Compound  Space group  Case  Method  Remark  Result
SiC  F-43m  In on Si's site at the Si core of the 90° Shockley partial, Burgers vector 1/6⟨112⟩, line along ⟨110⟩, glide plane (111), core structure: glide set, with the double-period reconstruction, one defect per 12.3 Å of line  HSE06 on r2SCAN geometries  the same calculation in r2SCAN missed its lab check in Si  dislocation binding energy with the Fermi level at the middle of the band gap, positive if attractive, defect charge -1 in the bulk and +1 at the dislocation core 1.31 eV; E_b to the dislocation (q = +1, E_b > 0 attractive) 3.04 eV; E_b to the dislocation (q = -1, E_b > 0 attractive) 1.21 eV
amorphous In-Ga-Zn oxide (In:Ga:Zn = 2:3:1)  -  O atom (bonded to 3 In at 2.05 to 2.13 Å), defect-free, quenched sample 5  r2SCAN meta-GGA  such values missed their lab check; a learned potential made the glass  NQCC C_Q for ¹⁷O 5.12 MHz; quadrupole asymmetry parameter η 0.31